Crystal; System; Method; Remark; FS segregation energy with the solute staying at the site exposed by cleavage, substitutional site in bulk Cu as zero (negative = bound) [eV]
Zr segregated at the Σ5 (310)[001] symmetric tilt grain boundary in fcc Cu; Γ = 1/0.81 atoms/nm²; DFT-r2SCAN; not checked against measurements; -0.34